First-principles data

Na on Zn's site next to Na on Zn's site in wurtzite ZnO (space group P63mc) (charge -1, spin 1/2, about Cs symmetry, nucleus: Zn with 4 O at 1.94 to 1.98 Å, 1.98 Å from the atom with the most spin, mean of 2 alike) was studied in HSE06 (remark: the isotropic part lacks core polarization), where its a_iso(⁶⁷Zn) equals -17.0 MHz and its b(⁶⁷Zn) (hyperfine convention A∥ = a + 2b) equals -1.78 MHz.
A defect pair of a Hf atom occupying a Ga lattice site and a Zn atom occupying a Ga lattice site in beta-Ga2O3 (space group C2/m) (charge +1, spin 1/2, on the Ga site with 4 O at a mean 1.84 Å and the Ga site with 6 O at a mean 2.00 Å, about C1 symmetry, nucleus: Zn with 4 O at 1.90 to 1.98 Å, part of the defect, 1.98 Å from the atom with the most spin) was studied in r²SCAN on HSE06 geometries (remark: the isotropic part lacks core polarization), where its a_iso(⁶⁷Zn) equals -11.0 MHz and its b(⁶⁷Zn) (hyperfine convention A∥ = a + 2b) equals -1.83 MHz.